Calculated properties

ordered Si0.5Ge0.5 in R-3m, #166, biaxial ε∥ = -2%, (0001) plane; DFT-PBE; calculated direct band gap 0.547 eV
Al6S2SeTe3, 2D sheet; HSE06@PBE; calculated direct band gap 2.440 eV
GaIn2P3 in P3m1, #156; MS2; calculated direct band gap 1.038 eV
O6PbSc2Ti in R32, #155, under an applied pressure of 9 GPa; rVV10; calculated direct band gap 1.681 eV